{"formula": "Al3GaP4", "sg": "No. 215", "case": "interstitial Si atom (Si_{i}), ordered alloy, elemental reference states for all atomic chemical potentials", "xc": "r2SCAN with HSE06 band edges", "remark": "a lower state may be missing; not checked against measurements", "formation energy for EF in the middle of the band gap [eV]": 4.09, "lowest-formation-energy charge state at midgap [e]": 2}
{"formula": "MgZn3Se4", "sg": "P-43m", "case": "Cr on Mg's site, an ordered alloy, with the pure elements as reservoirs", "xc": "HSE06", "remark": "a hybrid suits this metal reservoir poorly; not checked against measurements", "formation energy for EF in the middle of the band gap [eV]": 1.67, "lowest-formation-energy charge state at midgap [e]": 0.00, "defect formation energy ΔHD,q (q = +1, EF = EV) [eV]": 1.06, "defect formation energy ΔHD,q (q = 0, EF = EV) [eV]": 1.67, "defect formation energy ΔHD,q (q = -1, EF = EV) [eV]": 4.01}
{"formula": "tetragonal barium titanate", "case": "Pb atom occupying a Ti lattice site (Pb_{Ti}), each chemical potential set to the energy per atom of the pure element", "xc": "r2SCAN with HSE06 band edges", "remark": "the perfect host is probably unstable at 0 K; not checked against measurements", "formation energy for EF in the middle of the band gap [eV]": 7.80, "lowest-formation-energy charge state at midgap [e]": 0.00}